Computed values

r2SCAN+D4 run on trigonal Bi4As2Te3 in P-3m1 finished: volume per atom = 31.8 Å³/atom
r²SCAN run on monoclinic Au2Al3Si5 in P21/m finished: volume per atom = 19.3 Å³/atom